1. ScPb2BiO6 in P2_1/c, no. 14, (010) slab, 11.7 Å film: LDA (remark: doubtful: it includes the strain energy of another functional's geometry) surface energy per unit area 1.04 J m-2
2. 1T-TiSe2 in P-3m1, Lu substituting for Ti, 5.56% Lu: rVV10 density of states N(E) averaged over approximately E_F ± 0.4 eV 0.336 states/eV per atom
3. Ti3Nb13 in Amm2, no. 38, Sc-on-Nb substitution (Sc_Nb) (site 3 of 7), 1 in 26: r2SCAN ΔE_sub 0.52 eV
4. Ti5Nb2C6N in P1, no. 1, neutral Ti monovacancy (V_Ti) (site 5 of 5), 28-atom cell, from the pure elements: PBEsol energy of formation 7.26 eV
5. LiScC2O6 in R-3, no. 148: GW (G₀W₀@r2SCAN) calculated largest gap near E_F 7.272 eV, calculated HOMO-LUMO gap 7.272 eV
6. Sb6S4Te5 in Cm, no. 8: rVV10 (remark: doubtful: the gap is so narrow that the bands may be inverted) hole eff. mass (directional harmonic avg.) 0.213 m₀
7. CaPtPdIn in F-43m, no. 216: HSE06 (remark: doubtful: it includes the strain energy of another functional's geometry) ΔE_f -0.79 eV/atom
8. In3Al3P2As4 in C222, no. 21, S-on-As substitution (S_As), 12.5% S: r2SCAN lattice parameter along the a axis 5.862 Å, b 17.23 Å, unit cell dimension c 5.832 Å, average bond length at the dopant site (4 nearest neighbors) 2.548 Å, change in cell volume per atom -0.136 %
9. TiNiCuAl in F-43m, no. 216: PBEsol density of states N(E) averaged over approximately E_F ± 0.2 eV 0.510 states/eV per atom, average Fermi velocity 3.160 10⁵ m/s, VRH shear modulus G 67.89 GPa, aggregate Young's modulus Y (VRH) 179.2 GPa, elastic constant C11 209.8 GPa, elastic constant C12 143.2 GPa
10. Cs3RbBr4 in I4/mmm, neutral O interstitial, 32-atom cell: DD-RSH-CAM (remark: doubtful: the step to a band edge, which was taken from another method's bands, may not hold here) calculated largest gap near E_F 7.437 eV, calculated HOMO-LUMO gap 7.437 eV
11. Hf2TiTe6 in R-3, no. 148: rVV10 minimum optical phonon frequency ω_min at the Γ point (imaginary modes negative) 56.80 cm-1
12. Ba2MgAg3Sn4 in P-4m2, no. 115, neutral Mg-on-Ag antisite (Mg_Ag) (5-fold site), 30-atom cell, from the pure elements: r2SCAN+SOC (remark: doubtful: it includes the strain energy of another functional's geometry) energy of formation -0.15 eV
13. In3NP2 in Cmc2_1, no. 36, (110) slab, 7.7 Å film: N12 ionization energy 5.12 eV
14. PtNiGa in P-1: PBEsol+DMFT largest persistent d-electron local moment in the paramagnet 0.157 μ_B, maximum short-time (τ = 0) d-shell moment 0.997 μ_B, quasiparticle mass enhancement 1.435
15. HfNi4Al3 in P4/mmm, no. 123, Ga-on-Al substitution (Ga_Al) (site 3 of 3), 1 in 12: r2SCAN ΔE_sub 0.62 eV
16. SbPbF7 in P-1, no. 2, In-on-Pb substitution (In_Pb), 1 in 4: rVV10 calculated largest gap near E_F 2.277 eV, calculated HOMO-LUMO gap 0.420 eV
17. In4Ga3As6Sb in R3m, neutral Ga vacancy (next to 3 As and 1 Sb), 42-atom cell: HSE06 calculated HOMO-LUMO gap 0.000 eV
18. Ti2Nb4CN5 in P1, no. 1, O-on-N substitution (O_N) (site 1 of 5), 1 in 15: r2SCAN density of states N(E) averaged over approximately E_F ± 0.4 eV 0.399 states/eV per atom
19. Ti2Co3Si in P6_3/mmc, no. 194: SOGGA (remark: doubtful: it includes the strain energy of another functional's geometry) ΔE_f -0.70 eV/atom
20. Pd5Ni in P4/mmm, no. 123, (101) slab, 5.3 Å film: r2SCAN average nearest-neighbor distance 2.581 Å, distance between the top and bottom atomic planes of the slab 4.566 Å, shortest interatomic distance d_min 2.373 Å
21. ordered Ta0.5Nb0.5C in P4/nmm, no. 129: MACE-MPA-0 (machine-learned potential) minimum optical phonon frequency ω_min at the Γ point (imaginary modes negative) 105.1 cm-1
22. Mn3ZnC in Pm-3m, no. 221, Ga-on-Zn substitution (Ga_Zn), 1 in 7: PBEsol density of states N(E) averaged over approximately E_F ± 0.4 eV 0.926 states/eV per atom, degree of spin polarisation around E_F -22.88 %, net magnetic moment of the simulation cell (spin only) 35.81 μ_B, largest local spin magnetic moment μ_spin 1.736 μ_B
23. Ca2LaY in P4mm, no. 99, (110) slab, 7.9 Å film: r2SCAN density of states N(E) averaged over approximately E_F ± 0.2 eV 1.264 states/eV per atom
24. Ag2GaAl4 in R-3m, no. 166, (11-20) slab, 7.5 Å film: PBEsol work function 4.29 eV